Calculated properties

At the PBEsol ΔSCF on r2SCAN+rVV10 geometries level, a Zr atom (in C5H5Zr; bonded to 5 C, and to 3 O of the surface) of the adsorbed product of the step O-H* + (O)2Zr(C5H5)(NMe2)* → (O)3Zr(C5H5)* + HNMe2 (earlier: ZrCp(NMe2)3 binds at O-H and loses NMe2 as HNMe2, then the grafted group loses NMe2 as HNMe2 to another O-H) on hydroxylated monoclinic ZrO2(-111), with 4.5 bridging OH per nm² (coverage 0.75 per nm²) (remark: its lab check passed, but had no case like this; the product may have lower forms; less sure for a transition metal in a compound) shows a binding energy offset of the zirconium 3d5/2 photoemission peak from the substrate's own peak of -0.18 eV.